{"formula": "rutile TiO₂", "sg": "P4₂/mnm", "case": "Mn dopant on a Ti site, charge 0, spin 3/2, about D2h symmetry, nucleus: Ti with 6 O at 1.92 to 2.00 Å, 3.56 Å from the atom with the most spin, mean of 4 alike", "xc": "DD-PBE0 on HSE06 geometries", "remark": "not checked against measurements", "e²qQ/h of ⁴⁷Ti [MHz]": -20.3}